DFT results

[rev-vdW-DF2] (101) surface of α-cristobalite SiO2 with 4.9 Q³ silanols/nm², band of the O-H stretch of weakly hydrogen-bonded OH bonded to Si (the higher in wavenumber of 2 such; 2 modes per cell) at the reacting site before the step O-H* + Si(nPr)(OMe)3 → O-Si(OMe)3* + C3H8, cell area 1.6 nm²: mean bond distance of the stretching bonds = 0.976 Å